Calculated properties

- H_i in low-density a-InGaZnO4 (ρ = 4.75 g/cm³), charge +1, as a hydroxyl whose O is bonded to Ga at 1.81 Å, Zn at 1.98 Å, with the next O 2.37 Å from H: r²SCAN (remark: a learned potential made the glass; this method's wavenumbers just missed their lab check) harmonic vibrational frequency of the O-H stretch 3732 cm⁻¹, O–H bond length 0.966 Å, net charge on H by Bader partitioning 0.62 e
- interstitial H in amorphous In-Zn oxide (In:Zn = 1:2), charge -1, as a hydroxyl whose O is bonded to Zn at 1.99 Å, In at 2.17 Å, In at 2.30 Å, with the next O 1.52 Å from H: r²SCAN (remark: a learned potential made the glass; this method's wavenumbers just missed their lab check) harmonic vibrational frequency of the O-H stretch 2540 cm⁻¹, O–H bond length 1.025 Å, net charge on H by Bader partitioning 0.62 e
- interstitial H in non-crystalline In-Ga oxide of metal ratio In:Ga = 3:1, charge +1, as a hydroxyl whose O is bonded to Ga at 2.00 Å, In at 2.14 Å, with the next O 1.89 Å from H: r²SCAN (remark: a learned potential made the glass; this method's wavenumbers just missed their lab check) harmonic vibrational frequency of the O-H stretch 3468 cm⁻¹, O–H bond length 0.979 Å, net charge on H by Bader partitioning 0.60 e
- H at an interstitial site in a-In2O3, charge -1, as a hydroxyl whose O is bonded to In at 2.28 Å, In at 2.35 Å, In at 2.58 Å, with the next O 2.26 Å from H: r²SCAN (remark: a learned potential made the glass; this method's wavenumbers just missed their lab check) harmonic vibrational frequency of the O-H stretch 3712 cm⁻¹, O–H bond length 0.967 Å, net charge on H by Bader partitioning 0.54 e
- interstitial H in non-crystalline Ga-Zn oxide of metal ratio Ga:Zn = 1:1, charge +1, as a hydroxyl whose O is bonded to Ga at 1.85 Å, Zn at 1.97 Å, with the next O 2.16 Å from H: r²SCAN (remark: a learned potential made the glass; this method's wavenumbers just missed their lab check) harmonic vibrational frequency of the O-H stretch 3631 cm⁻¹, O–H bond length 0.971 Å, net charge on H by Bader partitioning 0.62 e
- H_i in a-In-Ga-Zn-O (In:Ga:Zn = 2:1:1), charge -1, as a hydroxyl whose O is bonded to Zn at 2.04 Å, Zn at 2.18 Å, In at 2.18 Å, with the next O 1.77 Å from H: r²SCAN (remark: a learned potential made the glass; this method's wavenumbers just missed their lab check) harmonic vibrational frequency of the O-H stretch 3238 cm⁻¹, O–H bond length 0.989 Å, net charge on H by Bader partitioning 0.59 e
- H_i in a-In-Ga-Zn-O (In:Ga:Zn = 1:1:2), charge +1, as a hydroxyl whose O is bonded to Zn at 1.98 Å, In at 2.19 Å, In at 2.53 Å, with the next O 2.46 Å from H: r²SCAN (remark: a learned potential made the glass; this method's wavenumbers just missed their lab check) harmonic vibrational frequency of the O-H stretch 3684 cm⁻¹, O–H bond length 0.970 Å, net charge on H by Bader partitioning 0.58 e
- interstitial H in non-crystalline In-Zn oxide of metal ratio In:Zn = 1:3, charge +1, as a hydroxyl whose O is bonded to Zn at 1.91 Å, Zn at 1.93 Å, with the next O 1.73 Å from H: r²SCAN (remark: a learned potential made the glass; this method's wavenumbers just missed their lab check) harmonic vibrational frequency of the O-H stretch 3158 cm⁻¹, O–H bond length 0.992 Å, net charge on H by Bader partitioning 0.62 e
- interstitial H in non-crystalline Ga-Zn oxide of metal ratio Ga:Zn = 1:5, charge -1, as a hydroxyl whose O is bonded to Zn at 2.00 Å, Zn at 2.01 Å, Zn at 2.04 Å, with the next O 2.38 Å from H: r²SCAN (remark: a learned potential made the glass; this method's wavenumbers just missed their lab check) harmonic vibrational frequency of the O-H stretch 3515 cm⁻¹, O–H bond length 0.975 Å, net charge on H by Bader partitioning 0.55 e
- H_i in a-In-Ga-Zn-O (In:Ga:Zn = 2:1:3), charge +1, as a hydroxyl whose O is bonded to Zn at 1.89 Å, Zn at 2.04 Å, In at 2.30 Å, with the next O 1.98 Å from H: r²SCAN (remark: a learned potential made the glass; this method's wavenumbers just missed their lab check) harmonic vibrational frequency of the O-H stretch 3645 cm⁻¹, O–H bond length 0.970 Å, net charge on H by Bader partitioning 0.58 e
- H_i in a-In-Ga-Zn-O (In:Ga:Zn = 3:1:2), charge -1, as a hydroxyl whose O is bonded to Ga at 1.89 Å, In at 2.13 Å, with the next O 3.05 Å from H: r²SCAN (remark: a learned potential made the glass; this method's wavenumbers just missed their lab check) harmonic vibrational frequency of the O-H stretch 3473 cm⁻¹, O–H bond length 0.977 Å, net charge on H by Bader partitioning 0.56 e
- interstitial H in amorphous In-Ga oxide (In:Ga = 1:2), charge +1, as a hydroxyl whose O is bonded to Ga at 2.09 Å, In at 2.23 Å, In at 2.35 Å, with the next O 1.53 Å from H: r²SCAN (remark: a learned potential made the glass; this method's wavenumbers just missed their lab check) harmonic vibrational frequency of the O-H stretch 2832 cm⁻¹, O–H bond length 1.007 Å, net charge on H by Bader partitioning 0.60 e
- interstitial H in non-crystalline In-Ga oxide of metal ratio In:Ga = 1:1, charge -1, as a hydroxyl whose O is bonded to Ga at 1.99 Å, In at 2.29 Å, with the next O 1.9 Å from H: r²SCAN (remark: a learned potential made the glass; this method's wavenumbers just missed their lab check) harmonic vibrational frequency of the O-H stretch 3600 cm⁻¹, O–H bond length 0.971 Å, net charge on H by Bader partitioning 0.58 e
- interstitial H in amorphous In-Ga-Zn oxide (In:Ga:Zn = 2:3:1), charge +1, as a hydroxyl whose O is bonded to In at 2.14 Å, In at 2.37 Å, In at 2.43 Å, with the next O 2.04 Å from H: r²SCAN (remark: a learned potential made the glass; this method's wavenumbers just missed their lab check) harmonic vibrational frequency of the O-H stretch 3377 cm⁻¹, O–H bond length 0.986 Å, net charge on H by Bader partitioning 0.61 e
- H_i in a-In-Ga-Zn-O (In:Ga:Zn = 1:4:1), charge -1, as a hydroxyl whose O is bonded to Ga at 1.89 Å, Ga at 1.90 Å, with the next O 1.67 Å from H: r²SCAN (remark: a learned potential made the glass; this method's wavenumbers just missed their lab check) harmonic vibrational frequency of the O-H stretch 2998 cm⁻¹, O–H bond length 1.002 Å, net charge on H by Bader partitioning 0.62 e
- interstitial H in non-crystalline Ga-Zn oxide of metal ratio Ga:Zn = 1:2, charge -1, as a hydroxyl whose O is bonded to Ga at 1.99 Å, Zn at 2.01 Å, Zn at 2.08 Å, with the next O 1.46 Å from H: r²SCAN (remark: a learned potential made the glass; this method's wavenumbers just missed their lab check) harmonic vibrational frequency of the O-H stretch 2422 cm⁻¹, O–H bond length 1.033 Å, net charge on H by Bader partitioning 0.64 e
- interstitial H in non-crystalline In-Ga oxide of metal ratio In:Ga = 1:5, charge -1, as a hydroxyl whose O is bonded to Ga at 1.98 Å, Ga at 2.24 Å, In at 2.27 Å, with the next O 2.01 Å from H: r²SCAN (remark: a learned potential made the glass; this method's wavenumbers just missed their lab check) harmonic vibrational frequency of the O-H stretch 3542 cm⁻¹, O–H bond length 0.973 Å, net charge on H by Bader partitioning 0.57 e
- interstitial H in non-crystalline In-Ga oxide of metal ratio In:Ga = 2:1, charge -1, as a hydroxyl whose O is bonded to In at 2.21 Å, In at 2.27 Å, In at 2.33 Å, with the next O 2.42 Å from H: r²SCAN (remark: a learned potential made the glass; this method's wavenumbers just missed their lab check) harmonic vibrational frequency of the O-H stretch 3624 cm⁻¹, O–H bond length 0.973 Å, net charge on H by Bader partitioning 0.59 e
- H at an interstitial site in a-Ga2O3, charge +1, as a hydroxyl whose O is bonded to Ga at 2.01 Å, Ga at 2.07 Å, with the next O 2.2 Å from H: r²SCAN (remark: a learned potential made the glass; this method's wavenumbers just missed their lab check) harmonic vibrational frequency of the O-H stretch 3615 cm⁻¹, O–H bond length 0.974 Å, net charge on H by Bader partitioning 0.61 e
- H_i in a-In-Ga-Zn-O (In:Ga:Zn = 5:1:6), charge +1, as a hydroxyl whose O is bonded to Zn at 2.02 Å, In at 2.13 Å, In at 2.52 Å, with the next O 1.59 Å from H: r²SCAN (remark: a learned potential made the glass; this method's wavenumbers just missed their lab check) harmonic vibrational frequency of the O-H stretch 2754 cm⁻¹, O–H bond length 1.014 Å, net charge on H by Bader partitioning 0.62 e
- H_i in a-In-Ga-Zn-O (In:Ga:Zn = 2:2:1), charge -1, as a hydroxyl whose O is bonded to Zn at 2.00 Å, Ga at 2.01 Å, In at 2.31 Å, with the next O 2.08 Å from H: r²SCAN (remark: a learned potential made the glass; this method's wavenumbers just missed their lab check) harmonic vibrational frequency of the O-H stretch 3561 cm⁻¹, O–H bond length 0.975 Å, net charge on H by Bader partitioning 0.60 e
- H_i in a-In-Ga-Zn-O (In:Ga:Zn = 3:2:1), charge -1, as a hydroxyl whose O is bonded to Ga at 2.05 Å, In at 2.25 Å, In at 2.28 Å, with the next O 1.6 Å from H: r²SCAN (remark: a learned potential made the glass; this method's wavenumbers just missed their lab check) harmonic vibrational frequency of the O-H stretch 2640 cm⁻¹, O–H bond length 1.021 Å, net charge on H by Bader partitioning 0.63 e
- interstitial H in non-crystalline Ga-Zn oxide of metal ratio Ga:Zn = 5:1, charge +1, as a hydroxyl whose O is bonded to Ga at 1.89 Å, Ga at 1.90 Å, with the next O 1.83 Å from H: r²SCAN (remark: a learned potential made the glass; this method's wavenumbers just missed their lab check) harmonic vibrational frequency of the O-H stretch 3268 cm⁻¹, O–H bond length 0.991 Å, net charge on H by Bader partitioning 0.64 e
- H_i in a-In-Ga-Zn-O (In:Ga:Zn = 1:1:4), charge +1, as a hydroxyl whose O is bonded to Zn at 2.01 Å, In at 2.19 Å, Zn at 2.27 Å, with the next O 1.78 Å from H: r²SCAN (remark: a learned potential made the glass; this method's wavenumbers just missed their lab check) harmonic vibrational frequency of the O-H stretch 3424 cm⁻¹, O–H bond length 0.978 Å, net charge on H by Bader partitioning 0.60 e